Within r2SCAN+rVV10, the etch step *CoBr + *Br → CoBr2(g) (the Co is an adatom, and takes Br from the terrace) on (0001) surface of cobalt carrying 1.2 Br per nm² on the terrace (cell area 0.84 nm²) (remark: the saddle may be that of another motion) is found to have a Bader charge of the reacting Br atom at the transition state of -0.49 e.
Within r2SCAN+rVV10, the reaction H2O → OH* + H* (dissociative adsorption) on clean rhodium (111) surface (surface supercell of 0.99 nm²) (remark: r2SCAN+rVV10's magnetism here may be an artefact) is found to have a Bader charge of the reacting O atom at the transition state of -0.99 e and a Bader charge of the reacting H atom at the transition state of 0.12 e.
Within ωB97M-V/SMD//B3LYP-D4 with no outer waters, the aqueous equilibrium [Sb(OH)3] + H4SiO4 ⇌ [Sb(H3SiO4)(OH)2(H2O)] (ligand, in any protonation state: silicate) (remark: not checked against measurements, and ωB97M-V/SMD's mean absolute error on binding constants is 8.1 log units) is found to have a log K at 25 °C of -1.4 and a standard Gibbs free energy change for the reaction at 25 °C of 7.7 kJ/mol.
An O atom (neighbours Ga at 1.80 Å (which has 4 O), Zn at 1.95 Å (4 O), In at 2.08 Å (3 O); 1.72 Å from the defect) at an O vacancy (charge 0; the missing O was bonded to 3 In and 1 Ga; nearest metals In at 2.2 Å, Ga at 2.2 Å, In at 2.4 Å, In at 2.8 Å and In at 3.0 Å) in low-density non-crystalline InGaZnO4 (mass density 5.53 g/cm³) (1 eV broadening, energies calibrated against the measured ZnO peak) was studied in r2SCAN with a full core hole (remark: such values missed their lab check; a learned potential made the glass), where its E_onset (O K-edge, σ = 0.25 Mb) equals 531.84 eV, its O K-edge XAS centroid (528–548 eV) equals 538.65 eV, its position of the 1st of 3 absorption peaks at the O K edge equals 534.6 eV, its E_peak (O K-edge XAS, 2nd of 3 peaks) equals 536.2 eV and its O K-edge XANES peak position (peak 3 of 3) equals 543.1 eV.
the aqueous reaction H2O2 + Nb(O)(OH)2(ONb(O)(OH)2) → Nb(O)(OH)3 + Nb(O)(OH)2(OOH) (undissociated molecules at 1 mol/L in pure water, no explicit solvent) was studied in ωB97M-V/C-PCM//B3LYP-D4 (remark: checked against only a few measurements), where its Gibbs free energy change for the reaction at 25 °C equals 17.7 kJ/mol.
ZrO2 (polar orthorhombic Pca2₁) doped with Sr on 3.12% of the cation sublattice and charge-balanced by vacancies on 1.56% of O sites ((111) film biaxially strained by -2%, one Zr31SrO63 SQS, P reversal in 32 f.u., lowest path found, path unconstrained) was studied in HSE06 on r2SCAN+rVV10 geometries (remark: not checked against measurements), where its polarization switching barrier equals 28.6 meV per formula unit.
gaseous SiHEt2 (name: diethylhydridosilicon) was studied in r2SCAN-D4//ωB97X-D3(BJ) (remark: not checked against measurements), where its IP_vert equals 7.56 eV, its adiabatic ionization energy (AIE) equals 6.58 eV, its vertical electron affinity EA_v equals 0.33 eV and its VDE (anion) equals 1.37 eV.
The reaction Hf(NMe2)4 → Hf(NMe2)3* + NMe2* (Hf(NMe2)4 = tetrakis(dimethylamido)hafnium) at a full inhibitor layer of iodoethane (bound by EtI → C2H5* + I*; 2.7 per nm²), less one molecule per cell, on bare Cu(111) (1.48 nm² cell, gas at 10 Pa) was studied in transition-state theory on optB88-vdW//r2SCAN+rVV10 (remark: not checked against measurements; the inhibitors move aside, over an unknown barrier; the product can fall back, so it assumes a further step that takes 1 s; with estimated vibrations), where its log10 of the site-normalized net reaction rate in s⁻¹ at 150 °C, with competing channels neglected equals -20.6, its log10 of the site-normalized net reaction rate in s⁻¹ at 250 °C, with competing channels neglected equals -20.2 and its log10 of the site-normalized net reaction rate in s⁻¹ at 350 °C, with competing channels neglected equals -19.9.
Within r2SCAN+rVV10//rev-vdW-DF2, Al(C2H5)2Br* ⟶ Al(C2H5)2* + Br* at the Al-terminated (110) facet of γ-phase TiAl (remark: the same calculation in rev-vdW-DF2 missed its lab check; the slab's lower magnetic state isn't used; a reactant or product has no intact minimum; further bonds break past the saddle) is found to have an E_TS − E_IS, with the adsorbed reactant as initial state of 0.16 eV and an E_TS relative to the gas-phase reactant of -1.52 eV.
a free-standing (001) film of 6 cation layers cut from polar orthorhombic (Pca21) HfO2 (polar axis c, 1×2 cell, with 3 × (OH⁻ added on the positive face and H⁺ added on the negative face) per 52 Å² cell) was studied in LDA on r2SCAN+rVV10 geometries (remark: not checked against measurements; sensitive to the arrangement of H), where its electron potential energy in vacuum outside the positive polar surface minus that outside the negative one equals 0.69 eV.
Within B3LYP-D4/C-PCM, the aqueous cleavage of the Al-O bond of [Al(OH)3-OSi(OH)3]⁻ (a cluster model of a silicate of Al) by water (hydrolysis in pure H₂O, 3 explicit waters in addition to the reactants) (remark: this method missed its lab check; the metal has fewer neighbors than in many solids, so may react far more easily than its film; the metal may hold too few waters; ωB97M-V's barriers on metals are below measured ones; forms with a further bridge, which can be much lower, were left out) is found to have a Gibbs free energy increase at 25 °C between the two points that define the ωB97M-V barrier of 77.5 kJ/mol.
the decomposition of adsorbed Al(Me-amd)Cl to adsorbed Al(Me-amd) and adsorbed Cl on IrAl(110) terminated by both Al and Ir (Me-amd: N,N'-dimethylacetamidinate) was studied in r2SCAN+rVV10//rev-vdW-DF2 (remark: the same calculation in rev-vdW-DF2 missed its lab check), where its E_TS − E_IS, with the adsorbed reactant as initial state equals 0.67 eV.
gaseous CoF4⁺ (septet, cation of: cobalt tetrafluoride) was studied in r2SCAN-D4//ωB97X-D3(BJ) (remark: the triplet is spin-contaminated, so the true gap may differ much; a ground state's spin is unsure), where its electronic energy of the triplet relative to the septet equals 0.21 eV.
pseudomorphic Mg/Ta(100) (2 ML thick) was studied in r2SCAN+rVV10, where its workfunction equals 3.62 eV, its closest film–substrate contact to Ta, first film layer equals 3.00 Å and its top-layer spin magnetic moment per atom (Hirshfeld, absolute value) equals 0.00 μB.
nickel monoaluminide (space group Pm-3m, No. 221) (relaxed [111] tensile loading at a fixed hydrostatic pressure of 4 GPa, with the pressurized crystal as the stress and strain reference) was studied in r²SCAN (remark: past the first instability in r2SCAN), where its minimum acoustic wave modulus ρv_min² (15% strain in tension) equals 14.2 GPa, its minimum acoustic wave modulus ρv_min² (17.5% strain in tension) equals 9.6 GPa and its minimum acoustic wave modulus ρv_min² (20% strain in tension) equals 5.1 GPa.
The reaction Mg* + Al(C2H5)3(g) → [1 Al in Mg's place, with 1 C2H5 adsorbed]* + Mg(C2H5)2(g) at a top Mg atom (originally bonded to 5 O) on (100)-oriented MgO with a clean surface (cell area 1.41 nm²) was studied in HSE06-D3(BJ)//r2SCAN+rVV10 (remark: not checked against measurements), where its reaction energy ΔE of the surface conversion equals 1.09 eV.